AM05 gives neutral antisite germanium on the aluminum sublattice (GeAl) in BaAlGe in P6̄m2, hexagonal (24-atom cell) a density of states N(E) averaged over approximately E_F ± 0.4 eV of 0.512 states/eV per atom. WC gives a substitutional tungsten impurity at the zirconium site (WZr) in Sr₂ZrAlO₆ in Fm3̄m, cubic (1 in 4) a density of states N(E) averaged over approximately E_F ± 0.4 eV of 0.325 states/eV per atom.